methylated amorphous SiO₂ as a model for SiOCH, with 2.8 Si–CH₃ nm⁻² and 1.4 OH nm⁻², reaction OH* + AcOH → OAc* + H2O (AcOH = acetic acid), supercell area of 1.45 nm² | r2SCAN+rVV10 (remark: this method missed its lab check on barriers; one patch of a glass that a learned potential made; the slab may have a lower form) | transition-state energy (relative to the separated reactants): -0.02 eV